{"formula": "SiBrI3* → SiI3* + Br* on the Mo/Si-terminated (110) surface of tetragonal MoSi2", "xc": "RPBE//rev-vdW-DF2", "remark": "the barrier may be too low, as DFT didn't follow the whole path", "activation barrier relative to the adsorbed reactant [eV]": 0.33, "TS energy vs. gas-phase reactant [eV]": -1.12}
{"formula": "SiF2CH3* dissociation to SiFCH3* + F* on the Ti5Si3(0001) surface exposing both Si and Ti", "xc": "r²SCAN+rVV10//rev-vdW-DF2", "remark": "the same calculation in rev-vdW-DF2 missed its lab check; run without spin, with rev-vdW-DF2's change with spin added; the program warned about an electronic state", "activation barrier relative to the adsorbed reactant [eV]": 1.22}
{"formula": "reaction MoCp(CO)2(NO)* → MoCp(CO)(NO)* + CO* on Mo(110) precovered with 6.8 O per nm²", "case": "lateral cell area: 1.75 nm²", "xc": "RPBE//rev-vdW-DF2", "remark": "an adsorbed state may be short-lived; the barrier may be too high, as the path starts above the reactants' lowest state", "activation barrier relative to the adsorbed reactant [eV]": 1.07}
{"formula": "reaction N2* → 2 N* on Al/Cu-terminated η2-CuAl(001) (axes b < c < a)", "xc": "rev-vdW-DF2", "remark": "this method missed its lab check", "activation barrier relative to the adsorbed reactant [eV]": 1.56, "TS energy vs. gas-phase reactant [eV]": 1.35}
{"formula": "CH3NC(CH3)NCH2* dissociation to CH3NC(CH3)NCH* + H* on the CoSi2(110) surface exposing both Co and Si", "xc": "r²SCAN+rVV10//rev-vdW-DF2", "remark": "the same calculation in rev-vdW-DF2 missed its lab check", "activation barrier relative to the adsorbed reactant [eV]": 0.87, "TS energy vs. gas-phase reactant [eV]": -2.87}
{"formula": "reaction Zr(CH3O)(MeCp)(CH3)* → Zr(MeCp)(CH3)* + CH3O* on Al-terminated D023-ZrAl3(110)", "xc": "r²SCAN+rVV10//rev-vdW-DF2", "remark": "the same calculation in rev-vdW-DF2 missed its lab check", "activation barrier relative to the adsorbed reactant [eV]": 0.87}
{"formula": "reaction TiI4* → TiI3* + I* on Al-terminated γ-TiAl(110) precovered with 17.5 Al per nm²", "case": "lateral cell area: 1.37 nm²", "xc": "RPBE//rev-vdW-DF2", "remark": "an adsorbed state may be short-lived; it may split as it lands; DFT didn't follow the whole path", "activation barrier relative to the adsorbed reactant [eV]": 0.03}
{"formula": "surface dissociation step O2(ad) → 2 O(ad) on rhodium(100)", "xc": "r²SCAN+rVV10//rev-vdW-DF2", "remark": "the same calculation in rev-vdW-DF2 missed its lab check; it probably has a faster way to split; the saddle is mainly another motion than the bond's breaking", "activation barrier relative to the adsorbed reactant [eV]": 0.03, "TS energy vs. gas-phase reactant [eV]": -1.88}
{"formula": "reaction Ru(dmpd)2* → Ru(dmpd)* + dmpd* on Ru(0001) precovered with 0.6 dmpd per nm²", "case": "1.59 nm² cell, dmpd: 2,4-dimethylpentadienyl", "xc": "rev-vdW-DF2", "remark": "this method missed its lab check on clean surfaces' barriers; the path may rise further; only an estimate, as no saddle converged", "activation barrier relative to the adsorbed reactant [eV]": 1.16}
{"formula": "reaction TiBr4* → TiBr3* + Br* on Al-terminated Al3Ti(110) precovered with 5.7 C2H5 per nm²", "case": "lateral cell area: 1.4 nm²", "xc": "optB88-vdW//rev-vdW-DF2", "remark": "the same calculation in rev-vdW-DF2 missed its lab check on clean surfaces' barriers; the barrier may be too high, as the path starts above the reactants' lowest state; the program warned about an electronic state; the layer rearranges into a higher form than its reference, and a lower one may exist; only an estimate, as no saddle converged", "activation barrier relative to the adsorbed reactant [eV]": 1.18, "TS energy vs. gas-phase reactant [eV]": 0.62}
{"formula": "the reaction Ir(C2H4)2(Cp)* → Ir(C2H4)2* + (Cp)* on Ir(211) precovered with 7.7 O per nm²", "case": "1.82 nm² cell", "xc": "RPBE//rev-vdW-DF2", "remark": "the barrier may be too high, as the path starts above the reactants' lowest state; a lower path may have been missed; DFT didn't follow the whole path", "activation barrier relative to the adsorbed reactant [eV]": 1.78}
{"formula": "elementary step Ta(CH3O)5(NH3)* → Ta(CH3OH)(CH3O)4(NH2)* on the N termination of ε-TaN(10-11)", "xc": "r²SCAN+rVV10//rev-vdW-DF2", "remark": "the same calculation in rev-vdW-DF2 missed its lab check; the barrier may be too low, as DFT didn't follow the whole path; a much lower path may exist", "activation barrier relative to the adsorbed reactant [eV]": 1.87}
{"formula": "elementary step Al(CH3)2Cl* → Al(CH3)Cl* + CH3* on CoAl(110) (Al/Co termination) precovered with 6.6 CH3 per nm²", "case": "lateral cell area: 0.91 nm²", "xc": "RPBE//rev-vdW-DF2", "remark": "the layer rearranges into a higher form than its reference, and a lower one may exist; an adsorbed state may be short-lived; the barrier may be too high, as the path starts above the reactants' lowest state; the saddle has no imaginary mode on a rigid slab; the reactant is unbound in this method, so this means little", "activation barrier relative to the adsorbed reactant [eV]": 1.04}
{"formula": "the reaction SiH3SiH2SiH2* → SiH2SiH2* + SiH3* on Ni/Si-terminated NiSi(010) (axes b < a < c)", "xc": "optB88-vdW//rev-vdW-DF2", "remark": "the same calculation in rev-vdW-DF2 missed its lab check; an adsorbate has partly split", "activation barrier relative to the adsorbed reactant [eV]": 0.51}
{"formula": "decomposition of Hf(CH3NCH2)* to Hf* + CH3NCH2* on Si-terminated HfSi(210), axes b < c < a", "xc": "r²SCAN+rVV10//rev-vdW-DF2", "remark": "the same calculation in rev-vdW-DF2 missed its lab check; the saddle has no imaginary mode on a rigid slab", "activation barrier relative to the adsorbed reactant [eV]": 1.51}
{"formula": "cleavage of RuCl4* into RuCl3* and Cl* on CsCl-structured RuSi(110) with Ru/Si termination and 4.1 preadsorbed I per nm²", "case": "lateral cell area: 0.97 nm²", "xc": "optB88-vdW//rev-vdW-DF2", "remark": "the same calculation in rev-vdW-DF2 missed its lab check on clean surfaces' barriers; the layer rearranges into a higher form than its reference, and a lower one may exist; an adsorbed state may be short-lived; the saddle has no imaginary mode on a rigid slab", "activation barrier relative to the adsorbed reactant [eV]": 0.60}